HSE06 hybrid DFT run on CaCdPH [#186], neutral cadmium vacancy (V_Cd), 32-site supercell, all Δμ = 0 relative to the elemental phases (remark: doubtful: it includes the strain energy of another functional's geometry) finished: formation energy = 3.5 eV
DFT (PBEsol) run on TiNbZn4 [#216], neutral interstitial boron (B_i), 24-site supercell, all Δμ = 0 relative to the elemental phases finished: formation energy = 1.3 eV
HSE06 hybrid DFT run on ZrRhNiIn [#216], neutral rhodium vacancy (V_Rh), 32-site supercell, all Δμ = 0 relative to the elemental phases (remark: doubtful: it includes the strain energy of another functional's geometry) finished: formation energy = 1.6 eV
vdW-DF3-opt1 run on Si3GeSn2 [P3m1], neutral Si vacancy (site 6 of 6), 36-atom cell, from the pure elements (remark: doubtful: it includes the strain energy of another functional's geometry) finished: formation energy = 1.2 eV